* ScWC$_{2}$ (P6$_{3}$/mmc): r2SCAN, for the best-conducting or the mean polarisation (remark: above a zero of ε1 at 1.06 eV that is too damped to count) lowest plasmon energy (best-conducting or mean polarization) 17.12 eV
* NaTmF4 (P3): r2SCAN meta-GGA modulus of elasticity in shear 50 GPa, Young's modulus (Y) 127 GPa
* pyrochlore-type NiF$_{3}$: r2SCAN meta-GGA maximum local magnetic moment 1.42 μ_B, magnetisation μ$_{0M}$ 0.20 T, abs(P(E$_{F}$)) 68 %, E(lowest non-FM order) − E(FM) 4 meV per magnetic atom
* InGeTe2 (P4/mmm): DFT (PBEsol) D$_{calc}$ 6.69 g/cm^3, energy relative to the most stable decomposition products 33 meV/atom, DOS(E$_{F}$) 0.53 per eV per atom
* Ag2SiO3 (P21/c), temperature: 300: r2SCAN meta-GGA κ$_{ph}$ ∥ c (300 K, BTE, r2SCAN) 1.22 W m⁻¹ K⁻¹
* FeF$_{4}$ (R$\bar{3}$c): r2SCAN+U formation energy -2.08 eV/atom
* BaNi2P4 (Immm): r2SCAN meta-GGA maximum phonon frequency ω$_{max}$ at the Gamma point (no NAC) 460 cm^-1, lowest optical phonon frequency 85 cm^-1, frequency of Ba vibrating in phase with its periodic images 93 cm^-1
* TiV$_{2}$C$_{3}$ (Immm): r2SCAN meta-GGA magnetization M 0.00 Bohr magnetons per atom
* KBiTeSe (R3m), temperature: 900, bands: hse06, carriers: holes, doping: 19: r2SCAN's bands fitted to HSE06's (with spin-orbit coupling) E$_{g}$ used (HSE06+SOC) 1.02 eV
* Ag$_{2}$ZnSiO$_{4}$ (Pc): r2SCAN meta-GGA K$_{0}$ 113 GPa
* InSnTaO$_{6}$ (P4$_{2}$nm): r2SCAN meta-GGA modulus of elasticity in shear 94 GPa, Young's modulus (Y) 245 GPa
* PaCuGe (P6$_{3}$/mmc): r2SCAN meta-GGA D$_{calc}$ 10.74 g/cm^3, energy relative to the most stable decomposition products -27 meV/atom, cohesive energy per atom 5.13 eV/atom, DOS(E$_{F}$) 0.50 per eV per atom
* Ca$_{2}$OCl$_{2}$ (P2$_{1}$/c): r2SCAN meta-GGA volume per atom 22.2 Å³ per atom
* Pd$_{4}$Ag$_{3}$H$_{3}$ (R$\bar{3}$m): r2SCAN+rVV10 D$_{calc}$ 10.69 g/cm^3, energy relative to the most stable decomposition products 27 meV/atom, cohesive energy per atom 3.50 eV/atom, DOS(E$_{F}$) 0.25 per eV per atom
* LiZn$_{2}$GeO$_{3}$N (Pmn2$_{1}$): HSE06 hybrid DFT calculated E$_{g}$ 3.34 eV
* LaNi2CuZn2 (Cmmm): r2SCAN meta-GGA phonon-limited resistivity at 300 K along the most conductive direction (r2SCAN) 12.61 uOhm cm, ρ$_{max}$/ρ$_{min}$ over crystal directions in r2SCAN 1.78, phonon contribution to the resistivity at 77 K (Ziman formula, r2SCAN meta-GGA) 3.20 uOhm cm, phonon-limited temperature coefficient of resistivity α (r2SCAN, 300 K) 0.352 % per K, τ$_{Drude}$ (300 K, r2SCAN) 12.6 fs, r2SCAN plasma frequency 4.67 eV